Computed values

Calculations on one H2 molecule in amorphous SiO2 of low density (at one cell's lowest site, centred 3.05 Å from the nearest atom of the undisturbed glass, closest contact H to O 2.75 Å) with PBE0-D3(BJ) on r2SCAN+rVV10 geometries (remark: not checked against measurements; the glass is a bond-switching model) yield a solution energy (from the free gas, negative if bound) of -0.15 eV.